Simulation summary

Q: What does DFT-PBE give for YAlSc₂In₂N₆ (C2) (remark: doubtful)?
A: The harmonic average of the effective mass of holes over crystal directions is 0.792 m0.

Q: What does DFT (LDA) give for a free-standing 2D crystal of ordered In₀.₇₅Ga₀.₂₅Te (Pm) (3-layer stack)?
A: The calculated minimum direct band gap is 0.659 eV.

Q: What does DFT-PBEsol give for a neutral H interstitial in TiHfCN (R3m) (28-atom cell, from the pure elements) (remark: doubtful: it includes the strain energy of another functional's geometry)?
A: The ΔE_f is 0.97 eV.

Q: What does optB88-vdW give for a (0 1 0) slab of SnGeSeTe (R3m) (thickness t = 8.4 Å)?
A: The conduction band minimum below the vacuum level is 4.27 eV.

Measurements on bulk CaCl2 (Pnnm) find a band gap of 10.5 eV (single crystal, XPS and quantum yield).
Q: What does HSE06@PBE give for a free-standing 2D crystal of CaCl₂ (calcium chloride) (R-3m) (1-layer)?
A: The calculated E_g is 7.56 eV.

Q: What does DFT-PBEsol give for a (0 0 1) slab of gray tin (tin) (13.1 Å layer with hydrogen surface passivation)?
A: The conduction band minimum below the vacuum level is 4.35 eV.

Q: What does DFT-PBE give for HfZrGeSiO₈ (I-4)?
A: The volume is 10.4 Å³ per atom.

Q: What does DFT-PBEsol give for the (11-20) surface of AgAl6 (R-3) (11.3 Å film)?
A: The γ_surf is 1.07 J/m^2.

Q: What does DFT-r2SCAN give for HfZr₂N₃ (I4/mmm)?
A: The density of states N(E) averaged over approximately E_F ± 0.2 eV is 0.307 states/eV per atom.

Task: estimate the SevenNet-0 (machine-learned potential) result for Pb₃S₂Se (P-3m1).
Answer: volume 28.1 Å³ per atom

Q: What does DFT-PBE give for a tin-on-gallium substitution in GaSb (gallium antimonide) (I-4m2) (6.25% Sn-doped)?
A: The density of states N(E) averaged over approximately E_F ± 0.4 eV is 0.410 states/eV per atom.

Experiment gives bulk CuBr (zincblende, F-43m) a band gap of 3.07 eV (4 K, two-photon absorption).
Task: estimate the PW91 result for a (1 1 0) slab of zinc-blende cuprous bromide (thickness t = 11.8 Å) (remark: doubtful: the cells may differ in a second way, such as a distortion that only some of them made, so their differences needn't come from the stated change).
Answer: calculated minimum direct band gap 1.575 eV

Task: estimate the DFT-PBE result for a (1 1 0) slab of GeCSi₄ (P-1) (thickness t = 13.8 Å).
Answer: ionisation energy 4.77 eV

Q: What does PBE+D3(BJ) give for cubic magnesium stannide (remark: doubtful)?
A: The density of states N(E) averaged over approximately E_F ± 0.2 eV is 0.104 states/eV per atom.

Task: estimate the DFT-PBEsol result for the (101) surface of beta-Cu2HgI4 (I-42m) (16.7 Å film).
Answer: ionisation energy 5.23 eV

Q: What does HSE06@PBE give for a (0 1 0) slab of ordered CdSe₀.₂₅Te₀.₇₅ (Cm) (thickness t = 4.6 Å)?
A: The calculated E_g is 2.83 eV.

Task: estimate the DFT-PBE result for a zinc-on-bismuth substitution (site 2 of 2) in MgBi₂TiS₆ (R3) (1/6 substitution) (remark: doubtful).
Answer: net spin magnetisation per cell 0.001 Bohr magnetons and highest spin moment of any atom 0.000 Bohr magnetons

Q: What does SCAN give for a neutral indium-site vacancy (site 2 of 2) in In₂AlP₃ (P3m1) (24-atom supercell, elemental reference states) (remark: doubtful)?
A: The ΔE_f is 4.51 eV.

Q: What does DFT-PBEsol give for a niobium-on-tungsten substitution in a sheet of WTe₂ (tungsten telluride) (25% Nb-doped)?
A: The density of states N(E) averaged over approximately E_F ± 0.4 eV is 0.299 states/eV per atom.

As measured, Mo (Im-3m) has a mean surface energy of 1.96 J/m² (solid-vapor, at the melting point).
Task: estimate the CHGNet 0.3.0 (machine-learned potential) result for a (1 1 1) slab of bcc molybdenum (thickness t = 10.0 Å).
Answer: γ_surf 2.40 J/m^2

Task: estimate the DFT-PBE result for InGaNAs (P3m1).
Answer: unit-cell edge length a 3.807 Å and length of lattice vector c 6.270 Å

Q: What does r2SCAN0 give for a neutral zinc interstitial in Mg₂ZnS₃ (Immm) (30-site supercell)?
A: The calculated maximum gap around the Fermi energy is 2.092 eV and the calculated E_gap (HOMO-LUMO) is 1.002 eV.

Q: What does DFT (LDA) give for a free-standing 2D crystal of SbI₃ (antimony triiodide)?
A: The average in-plane Young's modulus of the sheet is 16.46 N/m.

Experimentally, PbTe (Fm-3m) has a formation enthalpy of -73.2 kJ/mol (B1, 298 K).
Q: What does DFT-PBEsol give for rock-salt PbTe (Fm-3m)?
A: The ΔH_f is -0.37 eV per atom.